Simulation summary

1. hexagonal La2O3 (space group P-3m1), germanium on the lanthanum site paired with silicon on the lanthanum site, defect charge -1, electron spin 1/2, point symmetry ~C1: DD-PBE0 on HSE06 geometries (remark: this charge is never the stable one) net spin on all the Ge atoms 0.51 electrons, net spin on all the La atoms 0.17 electrons, net spin on all the O atoms 0.31 electrons, net spin on all the Si atoms 0.00 electrons
2. rutile GeO2 (space group P42/mnm), Hg on Ge's site, charge +1, spin 1/2, about D2h symmetry: PBEsol on HSE06 geometries net spin on all the Ge atoms 0.01 electrons, net spin on all the Hg atoms 0.24 electrons, net spin on all the O atoms 0.75 electrons
3. zinc-blende SiGe, manganese on the silicon site, atomically ordered alloy, net charge -2, electron spin 5/2, point symmetry close to -43m: r2SCAN on HSE06 geometries (remark: a mean over unlike nuclei or directions) net spin on all the Ge atoms 0.25 electrons, net spin on all the Mn atoms 4.47 electrons, net spin on all the Si atoms 0.28 electrons